Task: estimate the DFT-r2SCAN result for Y2Sc2AlN5 [C2/m].
Answer: crystal density 4.945 g/cm3, average nearest-neighbor distance 2.183 Å, lattice parameter a 10.79 Å, b 3.279 Å, lattice parameter c 8.005 Å and angle β between the conventional lattice vectors a and c 120.1 °